Calculated properties

trigonal CaSnTeO6 (space group P312), uniaxial strain ε = +2% along [1-100] / HSE06 / average lateral strain: -0.655 %
hexagonal Mg3Ni2PdGa3 (space group P-6), uniaxial strain ε = -1% along [11-20] / r2SCAN / average lateral strain: 0.383 %
trigonal LaAu2CdGa2 (space group P-3m1), uniaxial strain ε = +1.5% along [0001] / r2SCAN / average lateral strain: -0.362 %
Cu3AuSn6 (space group R-3m), -3% uniaxial strain along [0001] / r2SCAN / average lateral strain: 1.140 %
trigonal GaAl5P6 (space group P31m), uniaxial strain ε = +1% along [11-20] / PBEsol / average lateral strain: -0.253 %
rhombohedral In3Te4 (space group R-3m), uniaxial strain ε = -1.6% along [1-100] / r²SCAN+D3(BJ) / average lateral strain: 0.503 %
tetragonal CuCd2GaS4 (space group I-42m), uniaxial strain ε = -1.5% along [001] / HSE06 / average lateral strain: 0.606 %
tetragonal V5Ru2Fe (space group I4/mmm), uniaxial strain ε = -2% along [001] / r2SCAN / average lateral strain: 0.540 %
rhombohedral Sc4PdPt2Ga (space group R-3m), uniaxial strain ε = -0.75% along [0001] / r2SCAN / average lateral strain: 0.227 %
rhombohedral Sn3Ge2SiN8 (space group R3m), uniaxial strain ε = +1% along [1-100] / HSE06 / average lateral strain: -0.208 %
tetragonal CaAg2GeS4 (space group I-42m), uniaxial strain ε = -0.5% along [001] / HSE06 / average lateral strain: 0.118 %
rhombohedral Mg2HfGeO6 (space group R3), uniaxial strain ε = +1.2% along [0001] / HSE06 / average lateral strain: -0.210 %
In2Al3N3P2 (space group R3m), -1.5% uniaxial strain along [0001] / r2SCAN / average lateral strain: 0.425 %
trigonal La9Co2NiBi3 (space group P-3m1), uniaxial strain ε = -1.2% along [1-100] / r2SCAN / average lateral strain: 0.418 %
rhombohedral KRhSe2 (space group R-3m), uniaxial strain ε = -1% along [0001] / HSE06 / average lateral strain: 0.203 %
Cd3Hg2Zn3S8 (space group P3m1), -1% uniaxial strain along [0001] / r2SCAN / average lateral strain: 0.337 %